Simulation summary

| Compound | Symmetry | Case | Theory | Remark | Result |
|---|---|---|---|---|---|
| 180° ferroelectric domain wall on (100) in tetragonal BaTiO3 | - | equibiaxial strain of -2% transverse to the polar axis | PBEsol | the same calculation in r2SCAN+rVV10 missed its lab check | wall thickness 2ξ for a tanh profile 2.2 angstrom |
| α-quartz SiO2 | P3221 | C on O's site next to interstitial H, net spin 1 μB at charge 0 and 0 μB at charge -1 | r2SCAN | such values missed their lab check | Franck–Condon relaxation energy in charge state 0 after a vertical transition from charge state -1 1.16 eV; Huang–Rhys factor for lattice relaxation after the charge-state change -1 → 0, evaluated in charge state 0 19; effective vibrational energy ħΩ of the charge 0 state along the 0/-1 configuration coordinate 49 meV; Franck–Condon relaxation energy in charge state -1 after a vertical transition from charge state 0 1.14 eV; Huang–Rhys factor for lattice relaxation after the charge-state change 0 → -1, evaluated in charge state -1 19; effective vibrational energy ħΩ of the charge -1 state along the 0/-1 configuration coordinate 51 meV |
| clean Si(001)-2×1 | - | reaction SiHCl3(g) → SiCl3* + H* (dissociative adsorption) at neighbouring atoms of two dimers in one row (bare Ge and bare Ge), 2.36 nm² cell | r2SCAN+rVV10 | a state with two lone dangling bonds may have a lower, spin-polarized form | ΔE_ZPE of the product state, referenced to the separated reactants 0.00 eV |
| Al monomer on Pd(111) | - | - | transition-state theory on RPBE with PBEsol's prefactor | the same calculation in r2SCAN+rVV10 missed its lab check on barriers; the slab's magnetism may be an artefact | hopping rate per path in the easiest direction at 25 °C 1.1e+10 s⁻¹; hopping rate per path in the easiest direction at 100 °C 3.5e+10 s⁻¹; hopping rate per path in the easiest direction at 250 °C 1.4e+11 s⁻¹ |
| Co at the Σ5 (001) twist grain boundary in fcc Rh | - | most stable site, one solute atom per 0.72 nm² | r2SCAN | - | shortest Co–Rh interatomic distance involving the solute 2.62 angstrom; net atomic charge of the Co solute (Bader) 0.48 e; Hirshfeld magnetic moment of the cobalt solute 2.14 μ_B; Voronoi volume of the Co solute 13.1 Å3 |
| PH2* dissociation to PH* and H* on the Mo/N termination of β-Mo2N(001) | - | - | optB88-vdW//rev-vdW-DF2 | not checked against measurements; the program warned about an electronic state | reaction energy at infinite separation of the adsorbed species -1.06 eV |
| HN(CH3)2 adsorbed on the Si-terminated HfSi(210) surface (b < c < a) | - | - | detailed balance with unit sticking on r2SCAN+rVV10//rev-vdW-DF2 | the same calculation in rev-vdW-DF2 missed its lab check on binding energies | log10 of the rate constant for desorption in s⁻¹ at 200 °C 0.2; log10 of the rate constant for desorption in s⁻¹ at 300 °C 3.0; log10 of the rate constant for desorption in s⁻¹ at 400 °C 5.0 |
| amorphous In-Ga-Zn-O (In:Ga:Zn = 5:1:6) | - | O atom (bonded to 3 In and 1 Zn; to 4 In and 1 Zn without the defect; 3.42 Å from the defect) at an O vacancy (charge +2; the missing O was bonded to 4 In; nearest metals In at 1.8 Å, In at 2.2 Å, In at 2.2 Å, In at 2.8 Å and In at 3.6 Å) | r2SCAN | not checked against measurements; a learned potential made the glass; includes a lasting rearrangement of the glass; without the cell's charged background, about 0.2 eV higher per unit of positive charge; with the core hole its sign may differ | initial-state chemical shift of the O 1s binding energy from its mean in the defect-free film 0.13 eV; initial-state contribution to the O 1s binding energy shift, referenced to the same atom with no defect present 0.09 eV |
| amorphous In-Ga-Zn-O (In:Ga:Zn = 4:1:1) | - | O atom (bonded to 4 In at 2.13 to 2.29 Å) (the higher in coupling of 2 such), melt-quench model no. 4, without defects | r2SCAN with semicore states | such values missed their lab check; a learned potential made the glass | nuclear quadrupole coupling constant C_Q of ¹⁷O 1.16 MHz |
| N(CH3)3(a) → CH3N(CH2)CH3(a) + H(a) on the Cu(111) facet | - | - | r2SCAN+rVV10//rev-vdW-DF2 | the same calculation in rev-vdW-DF2 missed its lab check | forward activation barrier from the adsorbed reactant 1.23 eV; transition-state energy relative to the gas-phase reactant 0.17 eV |
| an isolated pair of neutral Ni and Rb atoms | - | lowest electronic state found, head-on collision, by centre-of-mass energy | scalar-relativistic CCSD(T) | not checked against measurements; less sure, as one determinant describes the pair poorly | closest-approach distance at 1 eV 1.958 angstrom; closest-approach distance at 3 eV 1.734 angstrom |
| As substituting for Si at the coincidence interface of C54 TiSi2(001) with bcc Ta(110) | - | one solute atom per 1.18 nm², matched at 6:15 surface cells, rotated by 10.7°, Ta strained by 1.6% and 0.2%, with a the shortest axis and c the longest | RPBE | the same calculation in r2SCAN missed its lab check; an idealized interface, with no sites tried inside the Ta; the conductor would break within itself first | change in ideal work of separation per segregant atom, Rice-Wang thermodynamic model, segregant on the TiSi2 fracture surface (negative if embrittling) -0.65 eV |
| gas-phase DEA channel Zr(OH) + e⁻ → Zr⁻ + OH | - | - | B2GP-PLYP-D3(BJ)//ωB97X-D3(BJ) | not checked against measurements; spin-contaminated; an atom's spin-orbit lowering may be too small | thermodynamic threshold energy at 0 K 4.97 eV |
| gas-phase dissociation ZnEtBr⁻ → ZnBr⁻ + C2H5 | - | - | ωB97M-V//ωB97X-D3(BJ) | not checked against measurements | dissociation energy D_0 0.95 eV |
| TiN(111)/Hf0.5Zr0.5O2 (orthorhombic)/TiN(111) + 5.6 O/nm² | - | O atom (bonded to 3 Ti at 2.19 to 2.21 Å and 2 Zr at 2.32 to 2.39 Å; 3.0 Å from the defect's centre; 1.4 Å outside the electrode's outer plane that the polarization points away from) at C on O's site (1.4 Å outside the electrode's outer plane that the polarization points away from) in a stack | r2SCAN | one small model of the interface; the oxide has a head-to-head domain wall | oxygen net charge from Bader partitioning of the ground-state density -1.43 e |
| gas-phase dissociation SnMe3(NEt2) → SnMe3 + NEt2 | - | - | PBE0-D3(BJ)//ωB97X-D3(BJ) | not checked against measurements | dissociation energy at 0 K 2.54 eV |
| α-GeSe | Pnma, #62 | Ta(Ge) center | r2SCAN+rVV10 with HSE06 band edges | a charge may not be stable; a further charge may be stable | lowest charge state that is stable -2 e |
| gas-phase ion-pair formation e⁻ + Nb(NMe2)5 → Nb(NMe2)4⁺ + NMe2⁻ + e⁻ | - | - | PBE0-D3(BJ)//ωB97X-D3(BJ) | not checked against measurements | thermodynamic threshold energy at 0 K 6.44 eV |
| wurtzite Al0.67Sc0.33N with B on 16.7% of the cation sites | - | stress-free, one quasi-random Al24Sc16B8N48 cell | r2SCAN | - | κ_⊥ (static, perpendicular to c, fixed strain) 11.32; ε_zz (static, z ∥ c) at constant strain 16.55 |
| Yb-doped monoclinic Hf0.5Zr0.5O2 (P21/c) with Yb on 6.25% of cation sites and charge-compensating vacancies on 1.56% of O sites | - | 0 GPa, Hf15Zr15Yb2O63 quasirandom supercell, single configuration | HSE06 | not checked against measurements | orientationally averaged ε_∞ 4.33 |
| 4H-SiC | P63mc | C on Si's site next to interstitial C, 4H polytype, charge +1, Cs symmetry, local vibrational mode: the 2nd highest of 7 | RPBE at r2SCAN's lattice | - | harmonic vibrational wavenumber 1119 1/cm |
| the reaction CH2C* → CHC* + H* on Co(0001) | - | - | harmonic transition-state theory on rev-vdW-DF2 | this method missed its lab check on barriers | log10 of the rate constant of the forward reaction in s⁻¹ at 200 °C 7.3; log10 of the rate constant of the forward reaction in s⁻¹ at 300 °C 8.3; log10 of the rate constant of the forward reaction in s⁻¹ at 400 °C 9.0; log10 of the reverse rate coefficient in s⁻¹ per surface site at 300 °C, for unit coverages of the reacting species 5.7 |
| amorphous In-Zn-O with In:Zn = 1:3 | - | Zn atom (neighbours O at 1.93, 1.93, 1.99 and 2.04 Å; nearest metal Zn at 2.69 Å; 2.54 Å from the defect) at interstitial H (charge 0; as H on metal; nearest metals Zn at 1.7 Å, Zn at 2.1 Å, Zn at 2.5 Å, Zn at 2.8 Å and Zn at 3.1 Å) | LAK on r2SCAN geometries | a learned potential made the glass; the structure isn't a minimum in HSE06; this form is never the stable one in HSE06 | s-like net spin within the atom's PAW radius -0.002 electrons; p-projected spin density integrated over the atomic PAW sphere -0.002 electrons; on-site d spin population (PAW sphere) 0.005 electrons |
| Zn in place of one Ni atom in the top plane of the ferromagnetic Ni(111) surface | - | - | rev-vdW-DF2 | this method missed its lab check on pure metals | Zn-for-Ni substitutional energy E_subst (reference states: pure solid Zn, pure ferromagnetic solid Ni) -0.91 eV; E_segr from a like site at 4.0 Å depth to this site (negative if exothermic) -0.52 eV |
| Si-I | - | Ga(Si)–Ga(Si) complex, charge 0, atom: Si with 3 Si at 2.34 to 2.37 Å and 1 Ga at 2.36 Å, 2.4 Å from the defect | r2SCAN ΔSCF | such values missed their lab check; one k-point can split like atoms by about 0.3 eV; the frozen core may make Si's shifts 10 to 20% too large | ΔE_B(Si 2p) relative to the perfect crystal -0.31 eV; initial-state term of ΔE_B(Si 2p) (defective minus perfect crystal) -0.24 eV; screening contribution to the Si 2p binding-energy shift with respect to the pristine crystal -0.07 eV |
| O-vacancy defect in a-In-Ga-Zn-O of metal composition In:Ga:Zn = 4:2:3 (atomic) | - | 4-site average, local environment of the O site: 1 In, 1 Ga, 1 Zn | HSE06 | a learned potential made the glass; not checked against measurements | lowest single-hop vacancy migration barrier, charge +2 0.61 eV |
| gas-phase reaction Al(CH3CH(CH2)CH3)2(dmap) → Al(CH3CH(CH2)CH3)(dmap) + CH3CH(CH2)CH3 | - | dmap: 1-dimethylamino-2-propoxide | a collision-limit estimate on ωB97M-V//PBE0-D3(BJ) with Lindemann falloff | not checked against measurements | decadic logarithm of the maximum rate coefficient in s⁻¹ at 300 °C in 100 Pa of N2 -11.9 |
| hydrogen interstitial (H_i) in a-In-Ga-Zn-O with In:Ga:Zn = 1:3:6 | - | 154-atom supercell, sample 5, E_F at the CBM, referenced to ½H2 | HISS | a learned potential made the glass; not checked against measurements; includes a lasting rearrangement of the glass | defect formation energy at the lowest-energy site (q = -1, OH beside two trapped electrons) -0.01 eV |
| Σ3 (44-5)/(-2-27)[1-10] asymmetric tilt grain boundary in CsCl-type RhAl | - | - | r2SCAN | - | site-to-nucleus distance of the largest interstitial site 2.44 angstrom |
| wurtzite Al0.75Sc0.25N with B on 12.5% of the cation sites | - | stress-free, one quasi-random Al30Sc12B6N48 cell, single domain | PBEsol | the same calculation in r2SCAN+rVV10 missed its lab check | d33 25.6 pm/V; d31 -9.0 pm/V; d15 -2.2 pm/V; effective d33,f of a film clamped by its substrate, along c 14.69 pm/V |
| gas-phase dissociation LaMe2(OH)⁺ → LaMe2⁺ + OH | - | - | ωB97M-V//ωB97X-D3(BJ) | not checked against measurements | dissociation energy D_0 3.36 eV |
| amorphous InGaZnO4 | - | O atom (neighbours Zn at 1.96 Å (which has 4 O), Ga at 2.03 Å (5 O), In at 2.13 Å (5 O), In at 2.29 Å (6 O); 2.71 Å from the defect) at an O vacancy (charge +2; the missing O was bonded to 1 In, 1 Ga and 2 Zn; nearest metals Zn at 2.2 Å, Zn at 2.4 Å, In at 2.4 Å, Ga at 3.0 Å and In at 3.6 Å) | r2SCAN | not checked against measurements; a learned potential made the glass; includes a lasting rearrangement of the glass; without the cell's charged background, about 0.2 eV higher per unit of positive charge; with the core hole its sign may differ | initial-state chemical shift of the O 1s binding energy from its mean in the defect-free film 0.23 eV; initial-state contribution to the O 1s binding energy shift, referenced to the same atom with no defect present 0.64 eV |